DFT results

Formula  Space group  Theory  Result
Co2(SeO3)Cl2  P21/m  r2SCAN+U+rVV10  field gradient Vzz (Se) -35.1 ×10²¹ V/m²; field gradient's asymmetry (Se) 0.06
KTlTeF6  P-31c  r2SCAN  field gradient Vzz (Te) 2.50 ×10²¹ V/m²; field gradient's asymmetry (Te) 0.00; field gradient Vzz (F) 9.10 ×10²¹ V/m²; field gradient's asymmetry (F) 0.10
Cs2AgScI6  Fm-3m  r2SCAN+rVV10  energy above hull 21 meV/atom; cohesive energy 3.13 eV/atom; density 4.86 g/cm³; formation energy with spin-orbit coupling -1.345 eV/atom
In2ZrBr6  P4/mnc  r2SCAN+rVV10  mean Bader basin volume (In) 30.8 Å³; mean Bader basin volume (Zr) 12.5 Å³; mean Bader basin volume (Br) 34.8 Å³
HoRh4B4  P42/nmc  r2SCAN  absorption of a small sphere in water (400 to 700 nm) 14 μm²/μm³; absorption of a small sphere in water (700 to 1350 nm) 5.2 μm²/μm³
YFeSi2  P21/m  r2SCAN  mean Bader basin volume (Y) 14.9 Å³; mean Bader basin volume (Fe) 14.2 Å³; mean Bader basin volume (Si) 17.9 Å³
Mg2In6Ga  C2/m  r2SCAN  resistivity times mean free path along worst axis 11.9 ×10⁻¹⁶ Ω m²
HfFe4Al8  I4/mmm  r2SCAN  formation energy -0.35 eV/atom
CaNi2(P2O7)2  P1  r2SCAN+U  nearest neighbours (P–O) 1.48 Å; nearest neighbours (Ni–O) 1.99 Å; nearest neighbours (Ca–O) 2.23 Å
La6C3F2  C2/m  r2SCAN  resistivity times mean free path along worst axis 33.2 ×10⁻¹⁶ Ω m²; spin polarisation of current -5 %
Ca2Yb(BO3)2  C2/m  r2SCAN  permittivity at 633 nm (ε1) 2.5; permittivity at 633 nm (ε2) 1.0
CuBeCr4S8  F-43m  r2SCAN  formation energy -0.98 eV/atom
ZrZnGa  P-6m2  r2SCAN  plasma frequency 3.96 eV; rms Fermi velocity 5.26 ×10⁵ m/s; resistivity times mean free path 17.5 ×10⁻¹⁶ Ω m²; lowest plasma frequency 3.06 eV; highest plasma frequency 5.32 eV; resistivity times mean free path along best axis 10.6 ×10⁻¹⁶ Ω m²
Sc2WCo5B2  P4/mbm  r2SCAN  formation energy -0.35 eV/atom
BiMg2MnO6  Cmcm  r2SCAN+U  largest spin moment within a sphere 1.49 μB
Ba8Sr2Zn  Immm  r2SCAN  nearest neighbours (Ba–Zn) 3.37 Å; nearest neighbours (Ba–Sr) 4.23 Å